Simulation summary

| compound | symmetry | method | result |
|---|---|---|---|
| AlS | No. 58 | r2SCAN | atomic volume 23.2 Å³ per atom |
| SrBiMn2O6 | No. 8 | r2SCAN+U | E_form -2.12 eV atom⁻¹ |
| ZrAu6In | No. 25 | r2SCAN | hyperbolic window width 0.00 eV; average imaginary part of the interband relative permittivity (800–2500 nm) 46 |
| AgPt2S4 | Fd-3m | r2SCAN | optical dielectric constant (real part, 633 nm) 14; Im(ε) at 633 nm 9.9 |
| CaNbO3 | R3c | r2SCAN | bulk modulus B 153 GPa |
| Rb2Al2Sb2O7 | No. 164 | r2SCAN with spin–orbit coupling | magnitude of the valence-band spin splitting 0.00 meV; valence-band spin-splitting constant 0.00 eV Å; spin splitting of the conduction band 0.00 meV; SOC-induced spin-splitting parameter α (conduction band) 0.00 eV Å |
| Ba6Mg15In8 | No. 225 | r2SCAN | avg. Bader vol. (Ba) 34.6 Å^3; avg. Bader vol. (Mg) 19.8 Å^3; avg. Bader vol. (In) 47.9 Å^3 |
| HgAs2 | C2/m | r2SCAN+rVV10 | avg. Bader vol. (Hg) 29.1 Å^3; avg. Bader vol. (As) 25.3 Å^3 |
| LiBiCoF6 | No. 163 | HSE06 | calculated lowest direct bandgap 5.06 eV; calculated band-gap energy (incl. SOC) 4.54 eV |
| C17H15N2O2 | No. 9 | r2SCAN+rVV10 | effective density of states in the valence band at 300 K 2.7e+20 cm^-3; separation of the two highest valence bands in the VBM spin channel 0.00 eV; energy separation between the spin-up and spin-down valence-band maxima 0.92 eV |
| Y4O4Te3 | No. 38 | r2SCAN | ΔE(VB1–VB2) 0.45 eV |
| Ca3LaAu2 | Pmc21 | r2SCAN | E_form -0.62 eV atom⁻¹ |